## 4H-silicon carbide, As_Si–F_C center, 4H polytype, charge +1, spin 1/2, on the hexagonal site of Si and the quasi-cubic site of C, about C1 symmetry, nucleus: C with 3 Si at 1.87 to 1.89 Å and 1 As at 2.00 Å, 4.96 Å from the atom with the most spin
PBEsol on HSE06 geometries results
isotropic ¹³C hyperfine coupling a: 41.6 MHz
axial ¹³C hyperfine coupling b (A∥ = a + 2b): 4.46 MHz
net spin on the atom (in its Voronoi cell): 0.051 electrons

## cubic diamond (carbon), point defect Ga_C, charge 0, spin 1/2, about C3v symmetry, nucleus: C with 3 C at 1.50 to 1.52 Å and 1 Ga at 1.78 Å, 2.92 Å from the atom with the most spin, mean of 3 alike
DFT-HSE06 results
isotropic ¹³C hyperfine coupling a: 2.15 MHz
axial ¹³C hyperfine coupling b (A∥ = a + 2b): 4.88 MHz
net spin on the atom (in its Voronoi cell): 0.035 electrons
net s spin on the atom (in its PAW sphere): 0.001 electrons
net p spin on the atom (in its PAW sphere): 0.024 electrons